Computed values

## hydroxylated wz-ZnO(0001) (5.6 μ-OH nm⁻²), surface O atom (bonded to Zn, and to Hf of the adsorbate; 0.6 Å above the adsorbate-free surface's top heavy atom) beside the adsorbed product of the step O-H* + Hf(NMe2)4 → O-Hf(NMe2)3* + HNMe2, adsorption density 0.92 nm⁻²
r²SCAN ΔSCF on r²SCAN+rVV10 geometries results
remark: its lab check passed, but had no case like this; the slab has an unscreened polarization field; the slab's own field lowers the top's lines by roughly 0.2 eV against the substrate's; the product may have lower forms
O 1s core ionization energy (relative to the vacuum level of the surface with no adsorbate, calibrated using one experimental peak): 532.36 eV
ΔBE(O 1s) vs. the substrate peak: -0.92 eV
O 1s core-level shift excluding final-state screening, relative to the same line of the substrate: -1.05 eV

## subsurface interstitial N under the ferromagnetic Ni(111) surface, the most weakly bound atom of an adsorbed layer of 4.2 N atoms/nm² (2 per cell), with the others left on the surface, most stable site 2.15 to 4.3 Å deep
rev-vdW-DF2 results
perpendicular height of nitrogen measured from the outermost atoms of the clean surface: -2.94 angstrom
shortest d(N–Ni): 1.83 angstrom
r(N···N) to the closest other N in the layer: 4.36 angstrom
net charge on nitrogen (Bader partitioning): -0.95 e
change in the slab's magnetic moment: -4.5 μB

## an extra Zr atom in amorphous W4N, relaxed from the largest voids, mean over sites
RPBE on r²SCAN geometries results
remark: the same calculation in r2SCAN missed its lab check; a learned potential made the glass; other atoms move most in some hops; the glass settled further at some sites; single hops understate the barrier to diffusion
migration barrier of the lowest-energy single hop, relative to its starting site: 2.27 eV
solution energy at the easiest hop's saddle against bulk Zr: 2.33 eV

## HZO (space group #7), Mg–Sr complex (Mg_Hf–Sr_Hf), atomically ordered alloy, global-minimum geometry for each charge state q
DFT-HSE06 results
remark: not checked against measurements
formation energy relative to the unstrained crystal at -1.5% hydrostatic volume strain, defect charge 0: 244 meV
formation energy relative to the unstrained crystal at +1.5% hydrostatic volume strain, defect charge 0: -253 meV
strain-induced shift in formation energy under -2% in-plane biaxial strain on (001), charge state q = 0: 76 meV
strain-induced shift in formation energy under +2% in-plane biaxial strain on (001), charge state q = 0: -194 meV
change in defect formation energy at -1% strain under uniaxial stress along [100], charge state 0: 4 meV
change in defect formation energy at +1% strain under uniaxial stress along [100], charge state 0: -8 meV

## low-cristobalite SiO2(101) (single-silanol coverage: 4.9 nm⁻²), band of the twist of CH2 bonded to C and Ru (mixed with the rock of CH2 bonded to C and Ru; 2 modes per cell) at the reacting site after the step O-H* + Ru(EtCp)(dmpd) → O-Ru(dmpd)* + EtCpH (dmpd = 2,4-dimethylpentadienyl), cell area 1.6 nm²
r²SCAN+rVV10 results
remark: the product may have lower forms
proportion of the band due to the named motion: 48 %

## Al(iPr-amd)Cl2* -> AlCl2* + iPr-amd* on the Al-terminated (10-11) surface of Ni2Al3, iPr-amd: N,N'-diisopropylacetamidinate
harmonic transition-state theory on optB88-vdW//rev-vdW-DF2 results
remark: the same calculation in rev-vdW-DF2 missed its lab check on barriers
log10 kf(200 °C) in s⁻¹: 5.9
log10 kf(300 °C) in s⁻¹: 7.3
log10 kf(400 °C) in s⁻¹: 8.3
base-10 logarithm of the per-site reverse rate constant in s⁻¹ at 300 °C and unit coverages: 1.5
log10 of the fraction of gas-phase collisions with the surface that lead to reaction at 300 °C: 0.0

## wurtzite gallium nitride (space group #186), Fe–Sn complex (Fe_Ga–Sn_Ga), charge 0, spin 2, about Cs symmetry, nucleus: Fe with 4 N at 2.00 to 2.10 Å, part of the defect and with the most spin
DFT-HSE06 results
remark: transition-metal guests' couplings missed their lab check; the orbital term is left out, and may be large
⁵⁷Fe hyperfine principal value of smallest magnitude: -3.38 MHz
⁵⁷Fe hyperfine principal value of intermediate magnitude: -14.3 MHz
⁵⁷Fe HFC tensor eigenvalue of greatest magnitude: -22.7 MHz
core-polarization contribution to the ⁵⁷Fe isotropic hyperfine coupling constant: -29.5 MHz

## structurally distorted (100)-oriented cubic TaN with a bare surface, surface N atom (bonded to 5 Ta, and to Hf of the adsorbate; 0.5 Å below the adsorbate-free surface's top heavy atom) beside intact adsorbed HfI4, adsorption density 0.65 nm⁻²
PBEsol ΔSCF on r²SCAN+rVV10 geometries results
remark: its lab check passed, but had no case like this; the thin slab distorts; the surface is metastable, as it has a lower form; the slab is probably too thin, so it may be 0.4 eV off
BE(N 1s) relative to the Fermi edge with single-line experimental calibration: 398.45 eV
ΔBE(N 1s) vs. the substrate peak: -0.19 eV

## a-HfO2 with OH coverage of 6.7 nm⁻², surface O atom (bonded to H and 2 Hf, and to Hf of the adsorbate; 1.1 Å below the adsorbate-free surface's top heavy atom) beside the adsorbed product of the step O-Hf(NEtMe)3* + H2O → O-Hf(NEtMe)2(OH)* + HNEtMe (earlier: Hf(NEtMe)4 binds at O-H and loses NEtMe as HNEtMe), adsorption density 0.84 nm⁻²
r²SCAN on r²SCAN+rVV10 geometries results
remark: one small patch, and a learned potential made the glass; the product may have lower forms
Bader charge on O in the ground state: -1.42 e
Bader charge on O in the core-hole state, including the charge of the hole: -0.89 e

## bare Mo(110) surface, C atom (in C14H20HfO; bonded to 3 H and Hf, and to 2 Mo of the surface) of reacted Hf(MeCp)2Me(OMe) (rearranged), adsorption density 0.65 nm⁻²
PBEsol ΔSCF on r²SCAN+rVV10 geometries results
remark: its lab check passed, but had no case like this; other products may be lower
BE(C 1s) relative to the Fermi edge with single-line experimental calibration: 284.02 eV

## amorphous In-Zn mixed oxide with a molar In-to-Zn ratio of 2:1, In atom (bonded to 6 O; 3.88 Å from the defect) at interstitial H (charge -1; as H on metal; nearest metals Zn at 1.6 Å, Zn at 1.7 Å, In at 2.9 Å, In at 3.3 Å and Zn at 3.6 Å)
DFT-r2SCAN results
remark: not checked against measurements; a learned potential made the glass; usually not the lowest form at this charge; includes a lasting rearrangement of the glass; without the cell's charged background, about 0.2 eV higher per unit of positive charge; with the core hole its sign may differ
In 1s binding energy shift in the initial-state approximation, relative to the In mean in the pristine film: -0.31 eV
initial-state contribution to the In 1s binding energy shift, referenced to the same atom with no defect present: 0.04 eV

## O-doped layered hexagonal Al0.75Sc0.25N, held flat, with O on 6.25% of anion sites and 2.08% of cation sites vacant for compensation, in-plane cell vectors of the wurtzite phase's (0001) plane scaled by -1% biaxial strain, one special quasi-random Al35Sc12N45O3 cell
r²SCAN+rVV10 results
effective coordination number of oxygen: 2.3
average bond length lav of O: 1.822 angstrom

## In diffusion along the coincidence interface of Ir(111) with O-terminated α-quartz SiO2(0001), 13:4 lattice match, 13.9° rotation, strains of -0.4% and -0.4% in SiO2
DFT-r2SCAN results
remark: this method missed its lab check; an idealized interface
substitutional indium energy relative to the most stable indium state there: 0.01 eV
relative stability of the In_Ir–V_Ir pair (energy above the most stable In state there): 0.11 eV

## Pca2_1 ZrO2 (100) slab in vacuum (6 cation layers), polar axis c, 1×2 cell, bare, doped with 1 N for O and 1 F for O per 51 Å² cell, dopants in the outermost cation layer
one-shot HSE06 on r²SCAN+rVV10 orbitals and geometries results
remark: not checked against measurements; the k-mesh can miss a band edge
ionization energy of the surface near the dopants: 7.65 eV
ionization energy (IE) on the side opposite the dopants: 8.05 eV
electron affinity (EA) at the face closest to the dopants: 2.89 eV
electron affinity Eea of the film face away from the dopants: 3.29 eV
calculated band-gap energy (counting any surface states): 4.76 eV

## interstitial H in amorphous Al-Sn-Zn oxide (Al:Sn:Zn = 1:2:4), mean over sites
HSE06 (relaxed in HSE06) + transition-state theory with r²SCAN prefactors results
remark: a learned potential made the glass; not checked against measurements; a larger cell would probably lower r2SCAN's barrier at some sites
log10 hopping rate [s⁻¹], metal-bound H to OH, lowest-Ea hop, charge state -1, 100 °C: 1.6
log10 hopping rate [s⁻¹], metal-bound H to OH, lowest-Ea hop, charge state -1, 250 °C: 4.8
log10 hopping rate [s⁻¹], metal-bound H to OH, lowest-Ea hop, charge state -1, 400 °C: 6.7

## clean Ge(111)-2×2 adatom surface, reaction H2Se(g) → SeH* + H* (dissociative adsorption; SeH goes to the Ge adatom and H to the Ge rest atom) at an adatom and the nearest rest atom (bare Ge and bare Ge), 1.66 nm² surface cell
r²SCAN+rVV10 results
R(Se-Ge) in the transition-state geometry, new bond: 2.83 angstrom
R(H-Ge) in the transition-state geometry, new bond: 2.02 angstrom
TS bond length of the Se–H bond that is cleaved: 1.63 angstrom
νi(TS), lower bound: 86 cm-1

## amorphous In-Ga-Zn oxide (In:Ga:Zn = 4:1:1), In atom (bonded to 5 O; 3.34 Å from the defect) at interstitial H (charge -1; as a hydroxyl; nearest metals In at 2.5 Å, In at 2.7 Å, In at 2.8 Å, In at 3.2 Å and In at 3.3 Å)
DFT-r2SCAN results
remark: such values missed their lab check, which had only other elements; a learned potential made the glass; metals trap two of the electrons, and in HSE06 such forms are almost never as stable as charge +1; includes a lasting rearrangement of the glass
¹¹⁵In C_Q: 372 MHz
electric-field-gradient (EFG) asymmetry η: 0.30

## Ga2O3 in the amorphous state, O atom (neighbours Ga at 1.81 Å (which has 4 O), Ga at 1.86 Å (5 O), Ga at 2.15 Å (5 O)), defect-free, melt-quenched sample 6
DFT-r2SCAN results
remark: not checked against measurements; a learned potential made the glass
O 1s binding energy shift in the initial-state approximation, relative to the O mean in the pristine film: -0.55 eV

## amorphous SiO2 on an amorphous InGaZnO4 substrate, added N atom (bonded to 1 Si at 1.78 Å, 1 Zn at 2.04 Å and 2 In at 2.07 to 2.13 Å; 1.3 Å into the amorphous InGaZnO4 from the interface) at an O vacancy with 2 N in place of 2 O beside it (charge 0; 1.0 Å into the amorphous InGaZnO4 from the interface) in a stack
r²SCAN ΔSCF on HSE06 geometries results
remark: atoms' shifts narrowly missed their lab check; one small model of the interface; includes a wider rearrangement of the stack
N 1s photoelectron binding energy Eb (from the a-InGaZnO4 valence-band top, scale anchored to one experimental line): 394.88 eV

## clean InAs(001) beta2(2x4), reaction Si2H6(g) → SiH3* + SiH3* (dissociative adsorption) at the two atoms of one dimer (bare As and bare As), at a top dimer, A_cell = 2.96 nm²
r²SCAN+rVV10 results
remark: this method missed its lab check on barriers
Ea (relative to the adsorbed state): 1.73 eV
ΔETS with reactants at infinite separation as reference: 1.35 eV
energy barrier of the reverse step: 1.12 eV
ΔE‡_overall, largest rise from any state to a subsequent one: 1.73 eV

## hexagonal lanthanum oxide (space group #164), Hf–vacancy complex (Hf_La–V_La), charge -3, spin 1/2, about C1 symmetry, nucleus: La with 7 O at 2.32 to 2.76 Å, 3.86 Å from the atom with the most spin
PBEsol on HSE06 geometries results
remark: not fully relaxed; probably depends on the cell's size; the isotropic part lacks core polarization
¹³⁹La isotropic hyperfine coupling constant: 20.9 MHz
lanthanum-139 axial hyperfine parameter b (with A∥ = a + 2b): -0.38 MHz

## reaction [Hf(OH)6]²⁻ + C7H6O3 ⇌ [Hf(C7H4O3)(OH)4]²⁻ + 2 H2O in aqueous solution, ligand, in any protonation state: salicylate
ωB97M-V/SMD//B3LYP-D4 with 12 explicit outer waters plus a DLPNO-CCSD(T) correction found without them results
remark: not checked against measurements, and ωB97M-V/SMD's mean absolute error on binding constants is 2.5 log units; a structure keeps a stray imaginary mode
common logarithm of the reaction equilibrium constant at 25 °C: 14.3

## the reaction Si3H8* → SiH3SiH2* + SiH3* on Si-terminated IrSi(011) (axes b < a < c) precovered with 4.4 PF3 per nm², 1.57 nm² cell
RPBE//rev-vdW-DF2 results
remark: the surface itself rearranges; a bond is so stretched that an adsorbate may be little more than its pieces; an adsorbed state may be short-lived; further bonds break past the saddle
transition-state energy relative to the separately adsorbed products: 1.82 eV

## calcium interstitial in amorphous In2O3, charge state q = +2, arithmetic mean over cells
DFT-r2SCAN results
remark: a learned potential made the glass
Bader net charge qB of Ca at the top of the migration barrier: 1.53 e
net spin moment at the transition state of migration: 0.0 μB
nearest-neighbor distance of Ca at the transition state of migration: 2.15 angstrom
E_strain of the glass (transition state of migration): 4.60 eV